Computed values

Compound & Symmetry & Case & Functional & Remark & Result \\
\hline
monoclinic HfO2 & P21/c & Y on Hf's site next to Zr on Hf's site, charge +1, spin 1, about C1 symmetry, nucleus: Hf with 7 O at 2.08 to 2.15 Å, 2.15 Å from the atom with the most spin & PBEsol on HSE06 geometries & the isotropic part lacks core polarization & isotropic component of the ¹⁷⁷Hf hyperfine tensor -15.1 MHz; axial part (A∥ − A_iso)/2 of the ¹⁷⁷Hf hyperfine tensor -0.11 MHz \\
hafnium zirconium oxide HfZrO4 & Pc, no. 7 & Sr–N defect pair (Sr_{Hf}–N_{O}), polar orthorhombic phase, Hf and Zr in alternate (001) planes, charge 0, spin 1/2, on the O site with 2 Hf and 1 Zr at a mean 2.11 Å, about C1 symmetry, nucleus: Zr with 6 O at 1.99 to 2.26 Å and 1 N at 2.19 Å, 2.19 Å from the atom with the most spin & r2SCAN on HSE06 geometries & the isotropic part lacks core polarization; in a test radical the isotropic part was over 25% off the all-electron value & b(⁹¹Zr) (axial hf coupling, A∥ = a + 2b) 0.56 MHz \\
Si2N2O & Cmc21 & B on Si's site next to a vacancy of O, in its lowest form at each charge & HSE06 hybrid DFT & the supercell may bias an open shell's anisotropy; not checked against measurements & slope of the defect formation energy versus biaxial strain in the (001) plane (tensile positive) for charge state 0 13 meV/%; formation energy change per unit tensile strain under [100] uniaxial stress, defect charge 0 -23 meV/% \\
HfF4(100) & - & reaction Hf(N2H4)* + 4 F* → Hf vacancy + HfF4(N2H4)(g) at a top Hf atom (originally bonded to 6 F), 1.52 nm² cell & HSE06-D3(BJ)//r2SCAN+rVV10 & not checked against measurements & ΔE_des of the etch product 4.02 eV \\